At the DFT-HSE06 level, a V<sub>N</sub>-Ge<sub>Al</sub> pair in aluminum nitride (charge -1, spin 1/2, about Cs symmetry, nucleus: N with 4 Al at 1.89 to 1.98 Å, 1.98 Å from the atom with the most spin, mean of 2 alike) (remark: this charge is never the stable one) shows a ¹⁴N Fermi contact hyperfine constant of 18.0 MHz, an axial part b of the ¹⁴N hyperfine interaction (A∥ = a<sub>iso</sub> + 2b) of 1.29 MHz, a C<sub>Q</sub>(¹⁴N) of 0.46 MHz, a nuclear quadrupole coupling asymmetry η of 0.71, a site spin magnetisation (Voronoi-cell integration) of 0.034 electrons and a N<sub>s</sub>↑ − N<sub>s</sub>↓ in the atom's PAW sphere of 0.006 electrons.